Computed values

MgPb (Pmma) by MACE-MPA-0 (machine-learned potential) (remark: doubtful; without LO-TO splitting) -> maximum zone-center phonon frequency (no LO-TO splitting) 156 cm⁻¹